formula  symmetry  functional  mean Bader charge (Ca) [e]  mean Bader charge (Sc) [e]  mean Bader charge (Ga) [e]
tetragonal CaSc3Ga4  No. 123  r2SCAN  1.24  1.39  -1.36